Computed values

Formula, Space group, Theory, Largest electrons' part of the Pockels coefficient [pm/V]
lead titanium oxide Pb3TiO6, Cmc2_1, r2SCAN, 4.17
potassium zinc chloride K2ZnCl4, Pna2_1, r²SCAN and r²SCAN+rVV10, 0.02
Bi3SbS6, Cmc21, r²SCAN and r²SCAN+rVV10, 2.09
GaZn3NdBaO7, P6_3mc, r2SCAN, 0.61
calcium gallium oxide CaGa2O4, Ama2, r2SCAN, 0.54
barium bismuth scandium oxide Ba2BiScO5, Cmc2_1, r2SCAN, 0.77
Sb3AsS6, Cmc2_1, r²SCAN and r²SCAN+rVV10, 2.60